| compound | symmetry | system | theory | result |
|---|---|---|---|---|
| cubic GaSb | F-43m | recoiling Sb atom, struck atom bonded to 4 Ga, 144 atoms per cell, 0 K, momentum transfer along [-0.2 -1 -0.57], 29° off the direction to a bonded atom, Ga lying 2.3 Å downrange at a lateral offset of 1.3 Å | r²SCAN molecular dynamics | maximum PKA displacement at a recoil energy of 6.91 eV 1.54 Å; maximum PKA displacement at a recoil energy of 8.29 eV 1.82 Å; maximum PKA displacement at a recoil energy of 9.95 eV 2.19 Å; maximum PKA displacement at a recoil energy of 11.9 eV 2.56 Å; maximum PKA displacement at a recoil energy of 13.1 eV 2.74 Å; maximum PKA displacement at a recoil energy of 14.3 eV 2.89 Å |
| hexagonal SiC | P63mc | recoiling Si atom, 4H polytype, PKA on one of the polytype's inequivalent sites, bonded to 4 C, 192-atom supercell at 0 K, recoil about 3° from [11-20] and 37° from a bond to a neighbour, impact parameter 0.2 Å with the Si atom 3.1 Å ahead | r²SCAN molecular dynamics | maximum PKA displacement at a recoil energy of 11.9 eV 1.32 Å; maximum PKA displacement at a recoil energy of 14.3 eV 1.48 Å; maximum PKA displacement at a recoil energy of 17.2 eV 1.64 Å; maximum PKA displacement at a recoil energy of 20.6 eV 1.80 Å; maximum PKA displacement at a recoil energy of 24.8 eV 1.97 Å; maximum PKA displacement at a recoil energy of 29.7 eV 2.16 Å |
| cubic AlAs | F-43m | recoiling As atom, 144-atom simulation box at 0 K, 4 bonded Al neighbours, impulse along [-0.08 -1 -0.75] at 33° to the direction towards one of them, As atom 4.0 Å forward along the recoil axis and 0.6 Å off it | r²SCAN molecular dynamics | maximum PKA displacement at a recoil energy of 20.6 eV 3.68 Å; maximum PKA displacement at a recoil energy of 24.8 eV 3.76 Å; maximum PKA displacement at a recoil energy of 29.7 eV 4.00 Å; maximum PKA displacement at a recoil energy of 35.7 eV 4.76 Å; maximum PKA displacement at a recoil energy of 42.8 eV 5.39 Å; maximum PKA displacement at a recoil energy of 46.9 eV 5.71 Å |
| SiO2 | - | recoiling O atom, α-quartz type, 2-fold Si coordination, 180 atoms per supercell, 0 K, knock-on about 3° off [10-10], at 28° to the vector to a bonded atom, aimed 0.8 Å wide of the Si atom 1.4 Å downrange | r²SCAN molecular dynamics | maximum PKA displacement at a recoil energy of 32.6 eV 2.85 Å; maximum PKA displacement at a recoil energy of 35.7 eV 3.40 Å; maximum PKA displacement at a recoil energy of 39.1 eV 4.55 Å; maximum PKA displacement at a recoil energy of 42.8 eV 5.18 Å |
| Si2N2O | - | recoiling N atom, Si2N2O-type structure (a > b > c), 3 Si neighbours, 200 atoms, 0 K, knock-on launched ≈3° from one of its bond directions, towards that neighbour, 3° off the nearest bonded-neighbour direction, 167° to the c axis, 0.1 Å impact parameter with the Si atom 1.7 Å ahead | r²SCAN molecular dynamics | maximum PKA displacement at a recoil energy of 11.9 eV 0.60 Å; maximum PKA displacement at a recoil energy of 14.3 eV 0.70 Å; maximum PKA displacement at a recoil energy of 17.2 eV 0.87 Å; maximum PKA displacement at a recoil energy of 20.6 eV 1.03 Å; maximum PKA displacement at a recoil energy of 24.8 eV 1.09 Å; maximum PKA displacement at a recoil energy of 29.7 eV 1.23 Å |